Simulation summary

We ran r2SCAN meta-GGA on Zr7Nb6N15 [C2/m, monoclinic] and found that its formation enthalpy is -1.48 eV/atom.